Simulation summary

## zirconium indium antimonide (Zr₂InSb₂) (space group P4/mbm, no. 127)
r2SCAN results
absorptive part of the interband relative permittivity at 3 eV: 20
absorptive part of the interband relative permittivity at 5 eV: 11

## ZrW2 (space group Fd-3m)
r2SCAN results
absorptive part of the interband relative permittivity at 3 eV: 20
absorptive part of the interband relative permittivity at 5 eV: 12

## intermetallic SrCu₄Ga₄ (space group I4/m, no. 87)
r2SCAN results
absorptive part of the interband relative permittivity at 0.5 eV: 32
absorptive part of the interband relative permittivity at 0.75 eV: 40
absorptive part of the interband relative permittivity at 1 eV: 38
absorptive part of the interband relative permittivity at 1.25 eV: 41
absorptive part of the interband relative permittivity at 1.5 eV: 42
absorptive part of the interband relative permittivity at 2 eV: 31

## intermetallic Pd₁₂CuIn₃ (space group P4/mmm, no. 123)
r2SCAN results
absorptive part of the interband relative permittivity at 3 eV: 9.8
absorptive part of the interband relative permittivity at 5 eV: 5.7

## intermetallic SrAg₂Ga₂ (space group I4/mmm, no. 139)
r2SCAN results
absorptive part of the interband relative permittivity at 0.5 eV: 40
absorptive part of the interband relative permittivity at 0.75 eV: 34
absorptive part of the interband relative permittivity at 1 eV: 16
absorptive part of the interband relative permittivity at 1.25 eV: 16
absorptive part of the interband relative permittivity at 1.5 eV: 22
absorptive part of the interband relative permittivity at 2 eV: 12

## Ba3InGaGe2 (space group Imm2)
r2SCAN results
absorptive part of the interband relative permittivity at 3 eV: 13
absorptive part of the interband relative permittivity at 5 eV: 5.7

## yttrium magnesium rhodium silicide (Y₂MgRh₅Si₂) (space group P4/mbm, no. 127)
r2SCAN results
absorptive part of the interband relative permittivity at 3 eV: 8.6
absorptive part of the interband relative permittivity at 5 eV: 9.2

## ErSb (space group Pm-3m)
r2SCAN+rVV10 results
absorptive part of the interband relative permittivity at 3 eV: 14
absorptive part of the interband relative permittivity at 5 eV: 7.6